Calculated properties

According to PBE0-D3(BJ)//ωB97X-D3(BJ), the gas-phase dissociative ionization e⁻ + MoMe(CO)3 → MoMe(CO)2 + CO⁺ + 2 e⁻ (remark: not checked against measurements) has a thermochemical threshold energy at 0 K of 15.81 eV.
According to PBE0-D3(BJ)//ωB97X-D3(BJ), the gas-phase dissociative ionization e⁻ + In(allyl)3 → In(allyl)2 + allyl⁺ + 2 e⁻ (remark: not checked against measurements) has a thermochemical threshold energy at 0 K of 9.92 eV.
According to CCSD(T)//ωB97X-D3(BJ), the gas-phase electron-impact dissociative ionization BCl3(PH3) + e⁻ → PH3⁺ + BCl3 + 2e⁻ (remark: not checked against measurements) has a thermochemical threshold energy at 0 K of 10.03 eV.
At the CCSD(T)//ωB97X-D3(BJ) level, the gas-phase EI fragmentation pathway Ru(CO)2(PH3) + e⁻ → [Ru(CO)2]⁺ + PH3 + 2e⁻ (remark: not checked against measurements) shows a thermochemical threshold energy at 0 K of 9.06 eV.
According to PBE0-D3(BJ)//ωB97X-D3(BJ), the gas-phase ion-pair formation e⁻ + CoCl(tmeda) → CoCl⁻ + tmeda⁺ + e⁻ (tmeda: tetramethylethylenediamine) (remark: not checked against measurements) has a thermochemical threshold energy at 0 K of 7.47 eV.
According to B2GP-PLYP-D3(BJ)//ωB97X-D3(BJ), the gas-phase dissociative electron attachment e⁻ + Rh(dmae) → Rh⁻ + dmae (dmae: 2-dimethylaminoethoxo) (remark: not checked against measurements; a ground state's spin is unsure; an atom's spin-orbit lowering may be too small) has a thermochemical threshold energy at 0 K of 2.38 eV.
According to ωB97M-V//ωB97X-D3(BJ), the gas-phase ion-pair formation e⁻ + CH3C≡CH → CH3CC⁺ (rearranged) + H⁻ + e⁻ (parent molecule: propyne) (remark: not checked against measurements) has a thermochemical threshold energy at 0 K of 13.37 eV.
At the ωB97M-V//ωB97X-D3(BJ) level, F⁺ fragment ion production via e⁻ + NbF5(CO) → NbF4(CO) + F⁺ + 2e⁻ in the gas phase (remark: not checked against measurements) shows a thermochemical threshold energy at 0 K of 22.62 eV.
According to B2GP-PLYP-D3(BJ)//ωB97X-D3(BJ), the gas-phase dissociative ionization e⁻ + SbOF2 → SbF2⁺ + O + 2 e⁻ (remark: not checked against measurements) has a thermochemical threshold energy at 0 K of 11.71 eV.
According to B2GP-PLYP-D3(BJ)//ωB97X-D3(BJ), non-resonant production of the fragment ion pair Rh⁺ + PF3⁻ by electron impact on gaseous Rh(PF3) (remark: not checked against measurements; an atom's spin-orbit lowering may be too small) has a thermochemical threshold energy at 0 K of 10.12 eV.
At the CCSD(T)//ωB97X-D3(BJ) level, the reaction Ti(NH2)4(g) + e⁻ → Ti(NH2)3(g) + NH2⁻(g) (remark: not checked against measurements) shows a thermochemical threshold energy at 0 K of 3.07 eV.
At the ωB97M-V//ωB97X-D3(BJ) level, the gas-phase dissociative electron attachment e⁻ + SiH2(iPr) → SiH2⁻ + iPr (remark: not checked against measurements) shows a thermochemical threshold energy at 0 K of 1.33 eV.
At the B2GP-PLYP-D3(BJ)//ωB97X-D3(BJ) level, the gas-phase dissociative electron attachment e⁻ + SnMe3(SMe) → SnMe2(SMe) + CH3⁻ (remark: not checked against measurements) shows a thermochemical threshold energy at 0 K of 2.87 eV.
According to ωB97M-V//ωB97X-D3(BJ), H⁺ fragment ion production via e⁻ + IrHCl2 → IrCl2 + H⁺ + 2e⁻ in the gas phase (remark: not checked against measurements) has a thermochemical threshold energy at 0 K of 16.06 eV.
According to PBE0-D3(BJ)//ωB97X-D3(BJ), the gas-phase dissociative ionization e⁻ + Sb2 → Sb⁺ + Sb + 2 e⁻ (parent molecule: diantimony) (remark: not checked against measurements; an atom's spin-orbit lowering may be too small) has a thermochemical threshold energy at 0 K of 11.49 eV.
At the B2GP-PLYP-D3(BJ)//ωB97X-D3(BJ) level, O⁺ fragment ion production via e⁻ + Co(O)H2 → CoH2 + O⁺ + 2e⁻ in the gas phase (remark: not checked against measurements; the double hybrid and the other functionals disagree; spin-contaminated; a species has a lower, rearranged form; the neutral has a lower form) shows a thermochemical threshold energy at 0 K of 15.56 eV.